DFT results

Q: What does PBEsol (partly with r²SCAN force constants) + T-matrix and Boltzmann transport give for a W atom occupying an In lattice site (WIn) in ZnInGaO₄ [R3m, no. 160] (ordered configuration, +2 charge state, spin moment 1 μB, carrier scattering excluded, defect density 1e20 cm⁻³) (remark: the same calculation in r2SCAN missed its lab check on dopants that give free carriers; leaves out scattering by the defect's spin or reorientation; the change in the bonds probably reaches beyond the atoms calculated; the real, disordered material conducts heat much less well; sensitive to a small gap between the defect's levels)?
A: The avg. phonon-defect scattering rate (ΔM only, f = 0.5 THz) is 0.0065 ns⁻¹, the avg. phonon-defect scattering rate (ΔM only, f = 1 THz) is 0.12 ns⁻¹, the avg. phonon-defect scattering rate (ΔM only, f = 1.5 THz) is 0.79 ns⁻¹, the avg. phonon-defect scattering rate (ΔM only, f = 2 THz) is 10 ns⁻¹, the avg. phonon-defect scattering rate (ΔM only, f = 3 THz) is 15 ns⁻¹ and the avg. phonon-defect scattering rate (ΔM only, f = 4 THz) is 21 ns⁻¹.